VPO3, two-dimensional (2D) nanosheet, bilayer, 180° twist, O on top of O by DFT (PBE) (remark: doubtful: the cells may be in different spin or electronic states, so their differences needn't come from the stated change) => calculated band gap 0.00 eV